Calculated properties

ZnRh2Np2 [No. 127] by PBEsol+SOC -> computed energy gap 0.00 eV
GaZnF5 [No. 71] by HLE17 -> computed energy gap 5.82 eV
Co3Au3Sn2 [Pm], +2% uniaxial strain along [010] by HSE12s -> computed energy gap 0.00 eV
Sn4CaSrO10 [No. 1] by HSE06 -> computed energy gap 3.38 eV
Cu3Ag5 [No. 10] by HSE06 -> computed energy gap 0.00 eV
Pb3Sn3C4Ge2 [No. 25], under uniaxial strain of -2% in the [100] direction by HSE06 -> computed energy gap 0.00 eV
Cd5S4Se [I4/m], +2% uniaxial strain along [001], other dimensions held by TM -> computed energy gap 0.35 eV
ZrHfCu4Se6 [No. 6], under uniaxial strain of -0.8% in the [010] direction by HSE06+D3(BJ) -> computed energy gap 1.01 eV
Al3Co [No. 194], under uniaxial strain of +2.25% in the [0001] direction by HSE12s -> computed energy gap 0.00 eV
Mg2Pt4B [Cmmm], -1% biaxial strain in the (001) plane by HSE06 -> computed energy gap 0.00 eV
ZnHgSSe [No. 160] by LDA -> computed energy gap 0.00 eV
Zn2AuCaGe [No. 107] by HSE06 -> computed energy gap 0.00 eV
body-centered cubic aluminum, external pressure of 5 GPa by AM05 -> computed energy gap 0.00 eV [observed: Al (Fm-3m) at ambient pressure: band gap 0 eV (a metal, no gap)]
InBi2Se4 [Pbam] by OFR2 -> computed energy gap 0.00 eV
Pb2Hg3Rb2S8 [No. 2] by DSH -> computed energy gap 2.28 eV
C3I3N3 [No. 167] by r²SCAN50+SOC -> computed energy gap 6.03 eV
Bi2SrO4 [No. 12] by r²SCAN+rVV10 -> computed energy gap 2.98 eV
Co2FeNi6 [C2/m] by HSE06 -> computed energy gap 0.00 eV
Zn5Cd3S4Se4 [No. 156] by HSE06 -> computed energy gap 1.75 eV
C10H10Cl4N2Pt [No. 12] by HSE06+D3(BJ) -> computed energy gap 2.01 eV
BiLa2Te [No. 67] by vdW-DF3-opt2 -> computed energy gap 0.00 eV
PtPd3Ni2Si3 [Amm2], +1.5% biaxial strain in the (001) plane by PBEsol -> computed energy gap 0.00 eV
Th2NAsO [No. 8] by PBEsol -> computed energy gap 0.68 eV
Pb2Mg2SSe3 [P4mm] by M06-HF -> computed energy gap 6.13 eV
Ta6ON5 [I4/mmm] by PBEsol -> computed energy gap 0.00 eV
PbSb3 [No. 166] by WC -> computed energy gap 0.00 eV
Li3N [P6/mmm], +1.2% biaxial strain in the (0001) plane by PBE0 -> computed energy gap 2.63 eV [observed: unstrained Li3N (P6/mmm): band gap 2.2 eV (300 K)]
WHfO5 [No. 6], +2% biaxial strain parallel to (001) by r²SCAN -> computed energy gap 1.87 eV
calcium indate (CaIn2O4) [No. 227] by PBEsol -> computed energy gap 2.11 eV [observed: CaIn2O4 (Pnma): band gap 3.2 eV (powder, approximate, RuO2-loaded photocatalyst)]
CdSbP [No. 5] by PBEsol -> computed energy gap 0.15 eV
vanadium diselenide (VSe2) [No. 164], magnetic ordering: ferromagnetic by HSE06+D3(BJ) -> computed energy gap 0.00 eV
In3Se4 [No. 166], external pressure of 3 GPa by HSE06+D3(BJ) -> computed energy gap 0.00 eV [observed: In3Se4 (phase not stated): optical gap 0.55 eV (approximate, self-doped n-type)]